First-principles data

- Mg impurity in the Σ5 (001) twist GB of bcc Mo, 0.99 nm² per solute atom: RPBE (remark: the same calculation in r2SCAN missed its lab check) segregation energy at the most stable site, relative to a substitutional site in bulk Mo (negative = favorable segregation) -0.31 eV